## gas-phase reaction AlH2(CH3CH(CH3)O) → AlH2(CH3) + CH3CHO
ωB97M(2)//PBE0-D3(BJ) results
remark: the same calculation in ωB97M-V missed its lab check on main-group barriers; the saddle lies below the separated products
one-step enthalpy of activation, 298 K: 164.8 kJ/mol